DFT results

Formula, Space group, System, observed, Method, Remark, Result
NbSeI2, -, "sheet, +2.4% biaxial strain in its plane", -, HSE06, -, computed band gap 1.50 eV
monoclinic Zr2TiPtSi4, No. 6, under biaxial strain of +1% in the (001) plane, -, PET-MAD-S 1.6 (machine-learned potential), -, "energy relative to the unstrained cell 1.699 meV/atom; mean in-plane stress, positive in tension 1.611 GPa"
Ta4Ru2C3N3, P-62m, -, -, PBE, doubtful: it includes the strain energy of another functional's geometry, formation energy -0.50 eV/atom
trigonal Te, P3121, -, "shear modulus 16.7 GPa (polycrystal, 298 K), Young's modulus 42.66 GPa, C11 33 GPa (single crystal), C12 9 GPa (single crystal, 293 K, ultrasonic), C13 25 GPa (trigonal, single crystal)", r2SCAN, doubtful: it relaxed to a cell whose proportions differ from the given one's by over 8%, shear modulus (Hill average) 11.47 GPa; Young's modulus (Hill average) 27.93 GPa; elastic constant C11 20.97 GPa; elastic constant C12 5.46 GPa; elastic constant C13 17.03 GPa
Bi3SbS3Te3, -, "isolated sheet, biaxial in-plane strain ε = +2%", -, PBE+D3, -, mean electron effective mass 0.11 m_e
trigonal Cr2PtSe2Te4, No. 156, under biaxial strain of -1.5% in the (0001) plane, -, rev-vdW-DF2, -, net magnetic moment 0.57 μB/atom
orthorhombic ordered Ta0.4Nb0.6C, No. 71, "under uniaxial strain of +1.5% in the [100] direction, other dimensions fixed", -, r2SCAN, -, computed band gap 0.00 eV
As2SeTe2, C2/m, -, -, PET-OMat-S+D3(BJ) (machine-learned potential), -, volume 25.7 Å³/atom
trigonal RhAl (rhodium aluminide), No. 156, -, -, r2SCAN, -, elastic Debye temperature 414.9 K
Sn4Se5S3, Cm, -0.5% uniaxial strain along [100], -, PBE, -, lattice constant a 13.21 Å; lattice constant b 7.615 Å; lattice constant c 7.791 Å; density 5.007 g/cm³; mean distance to the nearest neighbour 2.666 Å; shortest distance from Sn to its first shell of neighbours 2.613 Å
CrBr2, P42/mnm, -, -, HSE06, -, largest spin moment on one atom 3.760 μB
cubic TiNiAl2, No. 225, -, -, r2SCAN, doubtful, shear modulus (Hill average) 22.77 GPa; Young's modulus (Hill average) 64.56 GPa; elastic constant C11 134.1 GPa; elastic constant C12 128.8 GPa; elastic constant C44 63.69 GPa; Poisson's ratio (Hill average) 0.418
AuGaTe2, R-3m, at 2 GPa, -, PBE+D3, -, computed band gap 0.00 eV
alpha-cesium fluorosulfite, -, "biaxially strained by -3% in the (001) plane, cell otherwise fixed", -, WC, "doubtful: the k-points may have missed a band edge, or a crossing of bands", mean electron effective mass 3.64 m_e
orthorhombic SnO (tin monoxide), No. 64, -, SnO (P4/nmm): formation enthalpy -286.2 kJ/mol (298 K), r2SCAN, doubtful: it includes the strain energy of another functional's geometry, formation energy -1.27 eV/atom
trigonal NbSi7C8, No. 156, -, -, PBEsol, -, density of states within about 0.4 eV of the Fermi level 0.132 states/eV per atom
tetragonal LaBiAl2O6, No. 125, -, -, HSE06, doubtful: it includes the strain energy of another functional's geometry, energy relative to the I-42m order 2.783 meV/atom
CaPtGa, Pnma, -2% uniaxial strain along [100], -, PBEsol, -, "density of states within about 0.4 eV of the Fermi level 0.515 states/eV per atom; energy relative to the unstrained cell 2.044 meV/atom; uniaxial stress, positive in tension -1.694 GPa"
rhombohedral Li4Fe3CoS8, No. 166, -, -, PBEsol, -, density 3.799 g/cm³; mean distance to the nearest neighbour 2.338 Å; lattice constant a 6.737 Å; lattice constant c 17.04 Å; mean distance from the S site to its 6 nearest neighbours 2.417 Å
LiAuSn2, P-3m1, -1.5% uniaxial strain along [0001], -, PBEsol, doubtful, energy relative to the unstrained cell 0.989 meV/atom
AlAsO4, P3221, -, "density 3.32 g/cm³ (alarsite), a = 5.04 Å (quartz type (C8))", PBEsol, -, density 3.304 g/cm³; mean distance to the nearest neighbour 1.706 Å; lattice constant a 5.050 Å; lattice constant c 11.33 Å
Mg2SSe, P-4m2, -, -, LDA, -, computed band gap 2.61 eV
trigonal NiCuSn3, No. 156, -, -, PBEsol, -, computed band gap 0.00 eV
Ga2SeS, -, sheet, -, PBE0@PBE, -, computed smallest direct gap 4.249 eV